| Crystal | Space group | Case | Method | Work function Φ [eV] |
|---|---|---|---|---|
| Hg1 Ni2 Si1 | P4/mmm | (110) face, 16.1 Å thick layer | DFT (PBE) | 4.64 |